Simulation summary

According to PBEsol on r²SCAN+rVV10 geometries, a free-standing (100) film of 6 cation layers cut from polar orthorhombic (Pca21) Hf0.5Zr0.5O2 (polar axis c, Hf and Zr in alternate planes, 1×2 cell, bare, doped with 2 N for O and 1 O vacancy per 51 Å² cell, dopants in the middle layers) (remark: not checked against measurements; the doped film is only metastable) has a dissolution energy of N from NH₃ with formation of H₂O of 2.924 eV per N.

According to HSE06 on r²SCAN geometries, a Zn atom (bonded to 4 O at 1.92 to 2.14 Å) in In-Ga-Zn oxide (amorphous, 1:1:2 metal atomic ratio) (defect-free, quenched sample 2) (remark: such values missed their lab check; a learned potential made the glass) has an electric quadrupole interaction constant C_Q(⁶⁷Zn) of 30.1 MHz.

According to rev-vdW-DF2//r²SCAN+rVV10, the reaction Cl(g) → Cl(surface) on initially bare β-Si3N4(10-10), after adsorbing 1.5 Cl per nm² (1.32 nm² cell) (remark: not checked against measurements; a rebuilt layer, which a real surface needn't reach) has a mean reaction energy between zero coverage and this coverage of -4.54 eV.

According to LAK on r²SCAN geometries, an In atom (bonded to 5 O and 1 H; to 5 O without the defect; 1.90 Å from the defect) at an O vacancy holding two H (charge 0; as two H on metals; the missing O was bonded to 3 In; nearest metals In at 2.0 Å, In at 2.3 Å, In at 2.8 Å, Zn at 3.5 Å and Zn at 3.6 Å) in amorphous indium-zinc oxide (1:5 In:Zn) (remark: such values missed their lab check, which had only other elements; a learned potential made the glass) has a C_Q(¹¹⁵In) of 113 MHz.

At the transition-state theory on rev-vdW-DF2//r²SCAN+rVV10 (no better than guessing on published processes) level, the initial uptake of HfCl4 after the inhibitor butyl(dimethylamino)dimethylsilane (100 Pa; a layer with a one-molecule gap in each cell wherever it stays) on clean (111) surface of copper in comparison with amorphous SiO₂ bearing 4.1 OH per square nanometer (precursor at 10 Pa) (remark: this method missed its lab check on sticking probabilities; first steps on ideal surfaces, not a film's selectivity; one patch of a glass that a learned potential made; the limits are for a further step that takes 1 s or no time; the slab has a lower form; this approach missed its lab check on selectivity; uptake on Cu(111) is rough; uptake on SiO2 may be too high) shows a lower bound on the uptake rate on Cu(111) relative to that on SiO₂ at 150 °C, as log10 of -7.2, a lower bound on the uptake rate on Cu(111) relative to that on SiO₂ at 250 °C, as log10 of -8.0, a lower bound on the uptake rate on Cu(111) relative to that on SiO₂ at 350 °C, as log10 of -8.5, an upper end of the range of log10(rate on Cu(111) / rate on SiO₂) for uptake at 150 °C of 1.6, an upper end of the range of log10(rate on Cu(111) / rate on SiO₂) for uptake at 250 °C of 2.2 and an upper end of the range of log10(rate on Cu(111) / rate on SiO₂) for uptake at 350 °C of 2.5.

According to HSE06 on r²SCAN geometries, an H atom (of a hydroxyl; nearest O at 0.984 and 1.82 Å; its O has Ga at 1.87 Å (which has 3 O), In at 2.18 Å (5 O)) at an O vacancy holding two H (charge +2; as one H on metal and a hydroxyl; the missing O was bonded to 3 In and 1 Ga; nearest metals Ga at 1.9 Å, In at 2.3 Å, In at 2.4 Å, In at 2.6 Å and In at 3.5 Å) in low-density non-crystalline InGaZnO₄ (mass density 5.53 g/cm³) (remark: such values missed their lab check, which had only other elements; a learned potential made the glass; includes a lasting rearrangement of the glass) has a ²H quadrupole coupling constant C_Q of 0.238 MHz and a quadrupole asymmetry parameter η of 0.10.

According to transition-state theory on rev-vdW-DF2//r²SCAN+rVV10, the reaction WF6 → WF5* + F* on amorphous Al₂O₃ film surface with an areal OH density of 7.2/nm² (1.11 nm² cell, gas at 10 Pa) (remark: this method missed its lab check on sticking probabilities; a higher saddle may lie on the way; includes a surface proton's move; one patch of a glass that a learned potential made; other bonds change too; the saddle may be that of another motion; the slab has a lower form) has a log10 of the rate constant from the adsorbed state in s⁻¹ at 250 °C of 10.4.

At the DFT (LDA) level, Pca2_1 Hf₀.₅Zr₀.₅O₂:(Gd,Ga) with 6.25% Gd and 6.25% Ga on the cation sublattice and 3.12% charge-compensating V_O on the O sublattice (stress-free, one quasi-random Hf14Zr14Gd2Ga2O62 cell) (remark: not checked against measurements) shows an a of 5.186 angstrom, a unit-cell edge b of 5.025 angstrom and a unit-cell parameter c of 5.033 angstrom.

According to DFT (r2SCAN), Zr(Si)-Va(Si) in low quartz (SiO₂) (charge 0) (remark: such values missed their lab check) has an O 1s BE(defective) − BE(pristine), initial state only, single atom, higher-valued of 2 kinds of site at 3.1 Å from the defect centre of -0.55 eV, an initial-state Si 2p BE shift vs. pristine bulk (one atom, 3.2 Å from defect center) of 0.62 eV, an initial-state Si 2p BE shift vs. pristine bulk (one atom at 3.4 Å from the defect center, lower-valued of 2 distinct environments there) of -0.55 eV, a Si 2p BE(defective) − BE(pristine), initial state only, single atom, higher-valued of 2 kinds of site at 3.4 Å from the defect centre of 0.50 eV, an initial-state O 1s BE shift vs. pristine bulk (one atom at 3.6 Å from the defect center, lower-valued of 2 distinct environments there) of 0.19 eV and an O 1s BE(defective) − BE(pristine), initial state only, single atom, higher-valued of 2 kinds of site at 3.6 Å from the defect centre of 0.36 eV.

According to one-shot HSE06 on r²SCAN+rVV10 orbitals and geometries, the 8-cation-layer α-Ga₂O₃(011̄2) slab (corundum, R3̄c) in vacuum (indexed on a 5.0 × 5.0 × 13.4 Å cell, with 1 HF taken up on each face per 27 Å² cell) (remark: not checked against measurements; sensitive to the arrangement of H; the k-mesh can miss a band edge) has a mean electron affinity χ of the two faces, referenced to the bulk conduction band minimum of 4.81 eV.

At the harmonic transition-state theory on optB88-vdW//rev-vdW-DF2 level, the reaction CH3NCH2* → CH3NCH* + H* on Mo/N-terminated β-Mo2N(001) (remark: the same calculation in rev-vdW-DF2 missed its lab check on barriers) shows a log10 of the forward rate constant in s⁻¹ at 200 °C of 9.9, a log10 of the forward rate constant in s⁻¹ at 300 °C of 10.5, a log10 of the forward rate constant in s⁻¹ at 400 °C of 10.9, a log10 of the site-normalized backward rate constant in s⁻¹ at unit coverages, 300 °C of 8.9 and a log10 γ at 300 °C, γ = reaction probability per gas-surface collision of 0.0.

According to r²SCAN-D4//ωB97X-D3(BJ), the gas-phase DEA pathway of HCNH with NH⁻ as the ionic fragment and CH as the neutral fragment (parent molecule: iminomethyl radical) (remark: not checked against measurements) has an Eth (thermochemical, 0 K) of 6.83 eV.

At the harmonic transition-state theory on optB88-vdW//rev-vdW-DF2 level, the reaction CCH2CHC* → CCHCHC* + H* on Ru(0001) (remark: the same calculation in rev-vdW-DF2 missed its lab check on barriers) shows a log10 of the forward rate constant in s⁻¹ at 200 °C of 9.3, a log10 of the forward rate constant in s⁻¹ at 300 °C of 10.0, a log10 of the forward rate constant in s⁻¹ at 400 °C of 10.4 and a log10 of the site-normalized backward rate constant in s⁻¹ at unit coverages, 300 °C of 5.9.

According to optB88-vdW on rev-vdW-DF2 geometries, an ordered monolayer of the thiol C11H22S (R-SH → RS* + H*, R = undec-10-enyl, H* on a surface anion) on clean (101) facet of anatase-phase TiO₂ (2.58 molecules per nm², 1 per cell) (remark: this kind of calculation missed its lab check; such changes were mostly too negative; protons moved, so the layer isn't quite the equation's product) has a change in work function after coating, taken as the vacuum-level step with band bending neglected of -1.16 eV.

At the DFT (r2SCAN) level, substitutional Te solute on the O site at the (0001) deformation fault (I2) in ZnO in P6₃mc, #186 (charge 0) (remark: not checked against measurements) shows a ΔE_seg (site adjacent to the fault plane, nearest position, negative = segregation favored) of -0.168 eV and a change in fault energy per 1% of sites, estimated for a dilute random solid solution of -1.3 mJ/m².

According to ωB97M-V//ωB97X-D3(BJ), the homogeneous gas reaction WOF₄ + H → WOF₃ + HF (abstraction by H) has a κ_Eck at 100 °C for the highest-lying TS of 240, a κ_Eck at 200 °C for the highest-lying TS of 18, a κ_Eck at 300 °C for the highest-lying TS of 5.9 and a κ_Eck at 400 °C for the highest-lying TS of 3.4.

According to ωB97M-V//ωB97X-D3(BJ), the gas-phase dissociation [(InCl3)2]⁺ → InCl3⁺ + InCl3 (remark: not checked against measurements) has a dissociation energy D_0 of 2.03 eV.

At the ωB97X-D3(BJ) level, gaseous AsH2(NMe2) (name: (dimethylamino)arsine) shows a Hirshfeld atomic charge of As of 0.17 e, a minimum Hirshfeld atomic charge among terminal H atoms on the central As of -0.04 e, a highest Hirshfeld atomic charge of a terminal hydrogen bound to the central arsenic of -0.02 e and a Hirshfeld group charge q(NMe₂) of -0.12 e.

At the r²SCAN with semicore states level, an In atom (bonded to 6 O at 2.08 to 2.50 Å) in amorphous In2O3 (defect-free, quenched sample 1) (remark: such values missed their lab check, which had only other elements; a learned potential made the glass) shows a C_Q(¹¹⁵In) of 207 MHz.

At the DFT (r2SCAN) level, an In atom (bonded to 5 O; 3.46 Å from the defect) at interstitial H (charge -1; as H on metal; nearest metals Zn at 1.6 Å, Ga at 2.2 Å, Zn at 2.7 Å, Ga at 2.9 Å and In at 3.0 Å) in In-Ga-Zn oxide (amorphous, 1:3:2 metal atomic ratio) (remark: not checked against measurements; a learned potential made the glass; usually not the lowest form at this charge; without the cell's charged background, about 0.2 eV higher per unit of positive charge; with the core hole its sign may differ) shows a ΔEB(In 1s, initial state) with respect to the pristine-film In average of -0.31 eV and a ΔEB(In 1s, initial state) with respect to the same site in the defect-free cell of 0.10 eV.

At the r²SCAN-D4/SMD//B3LYP-D4 level, the aqueous cleavage of the P-F bond of [PH(O)2-F]⁻ by OH⁻ (3 further explicit waters, etchant at 1 mol/L, direct path with no adduct) (remark: this method missed its lab check; continuum solvation is poor at so high a charge) shows a Gibbs free energy barrier at 25 °C (largest rise from the reactants or any preceding minimum) of 79.4 kJ/mol and a log10 of the Eyring rate constant per bond (s⁻¹) at 25 °C and 1 M etchant of -1.1.

According to ωB97M-V/C-PCM//B3LYP-D4, the aqueous cleavage of the Si-H bond of Si(SiH3)(NH2)(OH)-H (a cluster model of silicon with nitrogen) by OH⁻ (3 further explicit waters, etchant at 1 mol/L, associative path) (remark: this method missed its lab check) has a ΔGRC relative to isolated reactants (T = 25 °C) of -4.7 kJ/mol, a ΔG_TS1 referenced to the separate reactants (Si–O bond making and H transfer, T = 25 °C) of 37.7 kJ/mol, a G(adduct intermediate) − G(separated reactants) at 25 °C of 13.0 kJ/mol, a G(TS2) − G(separated reactants) for Si–H cleavage with 2 H transfers at 25 °C of 30.6 kJ/mol and a Gibbs free energy of the product complex relative to the separated reactants at 25 °C of -86.9 kJ/mol.

At the transition-state theory on optB88-vdW//r²SCAN+rVV10 level, the reaction Mo(C6H6)2 → Mo(C6H6)* + C6H6 on AlN(0001) with every outermost Al atom capped, 75% by NH₂ and 25% by NH₃ (1.00 nm² cell, gas at 10 Pa) (remark: r2SCAN+rVV10 missed its lab check on sticking probabilities; a lower path may exist; a structure isn't fully relaxed; an upper limit; from a constrained structure, not a true saddle; the polar slab has an unscreened field; with estimated vibrations) shows a log10 of the reactive uptake coefficient at 250 °C of -15.9.

At the r²SCAN+rVV10 with HSE06 band edges level, the Cᵢ defect in α-GeSe (remark: a lower state may be missing; a charge may not be stable; such peaks were too low in GaN) shows a free-to-bound emission peak (radiative electron capture, initial q = -1) of 0.63 eV.

At the r²SCAN+rVV10 level, an adatom of Ni on free-standing monolayer 1T-ZrS2 (remark: such values missed their lab check) shows a double donor level (+2/+1) above Ev of -0.05 eV, a double donor level (+2/+1) below Ec of 1.59 eV, a defect level ε(+2/+1) with respect to the vacuum level of -6.85 eV, a donor level (+1/0) above Ev of 0.49 eV, a donor level (+1/0) below Ec of 1.05 eV and a defect level ε(+1/0) with respect to the vacuum level of -6.31 eV.

At the LAK on r²SCAN geometries level, monoclinic β-Ga₂O₃ (C2/m) with 2.5% of the Ga atoms replaced by Nb (9.5×10²⁰ cm⁻³) (periodic array of neutral dopants, site beside 6 O, at the undoped r2SCAN lattice, site symmetry m, no spin-orbit coupling) (remark: the same calculation in HSE06 missed its lab check; dopant states pin the Fermi level, so the carrier count is an estimate) shows a rigid-band blue shift of the absorption edge of the undoped host at the same electron density of 0.684 eV, a m*_opt (undoped host, rigid bands, same electron concentration) of 0.370 m_0 and an unscreened Drude plasma frequency of the pure host with equivalent rigid-band electron doping of 1.30 eV.

According to DFT (r2SCAN), the (112̄0) surface of GaN in P6₃mc, #186 (wurtzite structure, 19.1 Å slab, relaxed in the 1×1 cell, cut between atomic planes 1.59 Å apart, with Ga and N outermost on both sides, for the N atom 1.59 Å below the outermost atom) has an out-of-plane displacement Δz from the bulk site (positive outward) of 0.01 angstrom, an in-plane shift Δr∥ from the bulk lattice site of 0.01 angstrom, a net Bader charge of -1.61 e and a minimum N-Ga distance of 1.929 angstrom.

At the LC-ωPBE-D3(BJ)/SMD//B3LYP-D4 level, the H₂O₂ + SiH₂(OH)(SiH₂PH₂) reaction yielding H₂O + SiH₂(OH)(OSiH₂PH₂) in water (undissociated molecules at 1 mol/L in pure water, no explicit solvent) (remark: checked against only a few measurements) shows a change in Gibbs energy on reaction at 25 °C of -524.0 kJ/mol.

According to detailed balance with unit sticking on r²SCAN+rVV10//rev-vdW-DF2, Hacac adsorbed on Si-terminated CoSi2(111) (Hacac: acetylacetone (enol)) (remark: the same calculation in rev-vdW-DF2 missed its lab check on binding energies) has a common logarithm of the desorption rate coefficient k_des in s⁻¹ at 200 °C of 7.3, a common logarithm of the desorption rate coefficient k_des in s⁻¹ at 300 °C of 9.3 and a common logarithm of the desorption rate coefficient k_des in s⁻¹ at 400 °C of 10.7.

According to optB88-vdW//rev-vdW-DF2, the reaction Mo((CH3)3CN)2(N(CH3)2)2(g) + 2 SiH4(g) → MoSi2(s) + 2 CH3C(CH2)CH3(g) + 2 CH3NCH2(g) + 3 H2(g) + 2 NH3(g) (remark: this method missed its lab check, putting depositions too far uphill) has a reaction energy (electronic) of 1.13 eV, a Gibbs free energy of reaction at 200 °C and 1 bar partial pressure of each gas of -3.15 eV, a Gibbs free energy of reaction at 300 °C and 1 bar partial pressure of each gas of -3.99 eV and a Gibbs free energy of reaction at 400 °C and 1 bar partial pressure of each gas of -4.83 eV.

At the RPBE at r²SCAN's lattice level, F(O)-Hᵢ in m-ZrO₂ (charge 0, at a 3-fold site of O, C1 symmetry, local vibrational mode: the 3rd highest of 3) shows a harmonic vibrational frequency (72-site supercell, single k-point) of 931 1/cm.

At the HSE06 + Boltzmann transport with a constant mean free path level, half-Heusler BiNiMg in F4̄3m, #216 (r2SCAN structure) (remark: the same calculation in r2SCAN missed its lab check) shows an apparent Hall density at T = 295 K based on the magnitude of the average RH of 2.98 ×10²² cm⁻³ and a μH(295 K) per nm of mean free path of 1.87 cm² V⁻¹ s⁻¹.